Simulation summary

Formula	Space group	Method	Result
SnScCsSe3	Cmcm, #63	r²SCAN	D_calc 4.24 g cm⁻³; E_compound − E_competing phases 64 meV/atom; atomization energy per atom 3.93 eV/atom
ScY3O6	P2_1/m, #11	r²SCAN	D_calc 4.78 g cm⁻³; E_compound − E_competing phases 72 meV/atom; atomization energy per atom 7.14 eV/atom
rock-salt lanthanum monoxide	-	r²SCAN	D_calc 7.54 g cm⁻³; E_compound − E_competing phases 13 meV/atom; atomization energy per atom 6.44 eV/atom; total density of states (TDOS) at E_F 0.52 per eV per atom
VCr2K3O6	C2/m, #12	r²SCAN	D_calc 4.23 g cm⁻³; atomization energy per atom 4.79 eV/atom